DFT results

ordered Hf0.5Zr0.25Ti0.25O2 (P-42m, tetragonal) | DFT (PBE) (remark: doubtful: the cell and its end members may not have kept one structure) | energy relative to the composition-weighted average of HfZrO4 and HfTiO4 in their Pban forms: -7.542 meV atom⁻¹